| Compound | Case | Method | Remark | Transition level above valence band of 4H-SiC (+1/0) [eV] |
|---|---|---|---|---|
| carbon in place of silicon close to where SiO2 meets the polar surfaces of the 4H polytype of SiC | C-coordinated site (CN = 4) in 4H-SiC, d = 1.4 Å from interface 2, (000-1) C face in contact with SiO2 | HISS | one site in one model; a metastable level in HSE06; the same calculation in HSE06 missed its lab check | 0.20 |